First-principles data

GGA-PBE predicts that La2Mn9Ru5 in #121 has a lattice constant a of 6.207 Å and a lattice constant c of 13.45 Å. GGA-PBEsol predicts that ordered Sn0.1Si0.4Ge0.5 in #119 has a lattice constant a of 3.990 Å, a lattice constant c of 28.32 Å, a density of 4.378 g/cm³ and a mean distance to the nearest neighbour of 2.429 Å. rev-vdW-DF2 gives AlBN2 in #12 a lattice constant a of 26.23 Å, a lattice constant b of 2.755 Å, a lattice constant c of 5.013 Å, a density of 2.443 g/cm³, a mean distance to the nearest neighbour of 1.540 Å and a β of the conventional cell of 98.89 °. r²SCAN gives IrCu3Al8 in #21 a lattice constant a of 4.861 Å, a lattice constant b of 8.464 Å, a lattice constant c of 8.605 Å, a density of 5.616 g/cm³, a mean distance to the nearest neighbour of 2.521 Å and a shortest distance from Ir to its first shell of neighbours of 2.430 Å. GGA-PBE predicts that Y6Co2Sn in #71 has a lattice constant a of 9.448 Å, a lattice constant b of 9.695 Å and a lattice constant c of 9.950 Å. GGA-PBE predicts that ordered Mg0.5Zn0.5O in #31 (+1.6% (001) biaxial strain) has a lattice constant a of 3.355 Å, a lattice constant b of 5.764 Å, a lattice constant c of 5.156 Å, a density of 4.053 g/cm³, a mean distance to the nearest neighbour of 2.004 Å and a shortest distance from Mg to its first shell of neighbours of 2.000 Å. r2SCAN+D3(BJ) gives AlB3N2P2 in #156 (-1.2% (0001) biaxial strain) a lattice constant a of 2.573 Å, a lattice constant c of 14.76 Å, a density of 2.931 g/cm³, a mean distance to the nearest neighbour of 1.824 Å, a shortest distance from P to its first shell of neighbours of 2.016 Å and a longest distance from P to its first shell of neighbours of 2.048 Å. GGA-PBE gives Pb2NCl in #166 (at p = 3 GPa) a lattice constant a of 3.728 Å, a lattice constant c of 21.95 Å, a density of 8.744 g/cm³, a mean distance to the nearest neighbour of 2.704 Å, a shortest distance from Pb to its first shell of neighbours of 2.563 Å and a longest distance from Pb to its first shell of neighbours of 2.563 Å.